DFT results

HLE16 run on SnGa2Te(110) (space group I-42d, #122), 10.9 Å thin film finished: theoretical energy band gap = 0.94 eV
rVV10 run on Mo4S5Se2Te (space group Pm, #6), 2D sheet, number of layers: 3 finished: theoretical energy band gap = 0.32 eV
r2SCAN meta-GGA run on Si3Te4 (space group C2/m, #12) finished: theoretical energy band gap = 0.00 eV
HISS+SOC run on IrPtSi (space group F-43m), (110) surface, 11.9 Å film finished: theoretical energy band gap = 0.00 eV